Calculated properties

transition-state theory on RPBE//r2SCAN+rVV10 run on OH-terminated SiO2(101) (α-cristobalite, single silanols, 4.9 OH nm⁻²), etch step (*O)SiCl3 + HCl(g) → *OH + SiCl4(g) (HCl breaking the last Si-O back bond; once the site has reacted with 2 HCl), cell area 1.63 nm² (remark: r2SCAN+rVV10 missed its lab check on barriers) finished: base-10 logarithm of the reaction rate in s⁻¹ per unoccupied site, starting from the gaseous reactant at 1 Torr and 25 °C = -31.0, base-10 logarithm of the reaction rate in s⁻¹ per unoccupied site, starting from the gaseous reactant at 1 Torr and 250 °C = -16.8, base-10 logarithm of the reaction rate in s⁻¹ per unoccupied site, starting from the gaseous reactant at 1 Torr and 600 °C = -9.2, log10 of the rate constant in s⁻¹ for reaction from the adsorbed state at 25 °C = -22.9